Calculations on Ar interstitial migration in titanium disilicide (space group Cmcm, #63) (Ar replacing Si by kick-out, maximum-energy transition state for migration along [001], coordination of Ar: 2 Ti + 8 Si, host Si shifted off lattice sites) with r2SCAN yield a lowest of the three local vibrational mode energies of Ar (host atoms fixed) of 21 meV, an intermediate ħω of the three localized Ar modes in a rigid host lattice of 28 meV and a vibrational quantum hν of Ar in a rigid host (stiffest of three modes) of 37 meV.